Calculated properties

Task: estimate the LAK on r²SCAN geometries result for an O atom (bonded to 3 In and 1 Zn at 1.96 to 2.36 Å) in amorphous InGaZnO$_{4}$ quenched at 3 K/ps (defect-free, quenched sample 4) (remark: such values missed their lab check; a learned potential made the glass).
Answer: quadrupole coupling C_Q of ¹⁷O -2.18 MHz